At the DFT-r2SCAN level, Re migration by the vacancy mechanism in Mo3Al (Pm-3n) (on Mo's site, paired with a vacancy of Mo) (remark: not checked against measurements; an upper bound; activation energies built on it missed their lab check) shows a migration energy along [100] of 3.56 eV, an upper-bound activation energy for migration in three dimensions of 3.90 eV and a highest saddle-point energy for solute jumps, relative to the most stable solute–vacancy pair of 2.30 eV.